compound  space group  system  experiment  theory  result
Fe8Au  C2/m  -  -  GGA-PBEsol  electronic density of states near the Fermi level (within about 0.4 eV) 0.924 states/eV per atom; spin polarization ratio near the Fermi energy -10.07 %; maximum atom-resolved spin moment 2.518 μB
BaInGaO4  Imma  -  -  DD-RSH-CAM  calculated energy band gap 3.92 eV
Cu2ZrSe3  P21/m  -  -  r2SCAN+D3(BJ)  atomic volume 21.4 Å³ per atom
Ti8Sn  I4/mmm  neutral Ti vacancy (next to 2 Sn and 10 Ti), 27-atom cell, Ti-rich  -  r²SCAN  defect formation energy 1.87 eV
Sc5Sb4Te  I4/m  -  -  GGA-PBEsol  electronic density of states near the Fermi level (within about 0.4 eV) 0.310 states/eV per atom
(110) MnFe2PdNi2 surface  P4/mmm  t_film = 7.4 Å  -  GGA-PBEsol  net magnetization 1.85 μB per atom
(10-10) Sr2PtIn6 surface  P-3m1  t_film = 22.8 Å  -  GGA-PBEsol  electronic density of states near the Fermi level (within about 0.2 eV) 0.537 states/eV per atom
Fe3Al  Fm-3m  -  ordered moment 2.2 μB (for Fe, Fe_I site with eight Fe neighbours, ordered compound)  r²SCAN  electronic density of states near the Fermi level (within about 0.4 eV) 0.762 states/eV per atom; spin polarization ratio near the Fermi energy -55.33 %; maximum atom-resolved spin moment 2.632 μB
CdCl2-type nickel dioxide  -  ultrathin sheet, 3-layer stack  -  LAK  EA 7.06 eV
Sr3MgY3S8  R-3m  C_{i}[0] defect, 30-atom host supercell, chemical potentials taken from the elemental phases  -  r²SCAN  defect formation energy 3.40 eV
Sc4AuSeS2  P2/m  neutral Sc vacancy (next to 1 Au, 3 S and 2 Se), 32-atom cell, from the pure elements  -  PET-MAD-S 1.6 (machine-learned potential)  defect formation energy 1.66 eV
(001) Pd5Se2 surface  C2/c  t_film = 10.9 Å  -  optB88-vdW  electronic density of states near the Fermi level (within about 0.2 eV) 0.475 states/eV per atom
Ta2Co2Al  P4/mbm  (100) surface, 13.6 Å film  -  r²SCAN  calculated energy band gap 0.00 eV
wurtzite-derived beryllium silicon nitride  -  Ga_{Be} defect, 1 of 8 replaced  -  GGA-PBEsol  calculated largest gap near EF 3.634 eV; calculated electronic gap between occupied and empty levels 0.164 eV
Sr2Ag2ZrS5  C2/m  -  -  GGA-PBEsol  formation energy -1.37 eV/atom
(001) Gd2SCl4 surface  C2/c  t_film = 6.8 Å  -  HISS  net magnetization 2.00 μB per atom